At the DFT (r2SCAN) level, Be_Ga at the Ga core of the Frank partial bounding an intrinsic stacking fault in gallium arsenide (space group #216) (b = 1/3⟨111⟩, line direction ⟨110⟩, stacking fault on (111), lowest-energy core structure found, one defect per 16.0 Å of dislocation line) shows a nearest-neighbor distance of Be in bulk, q = -1 of 2.29 angstrom and a Löwdin atomic charge on Be in the bulk (q = -1) of 1.36 e.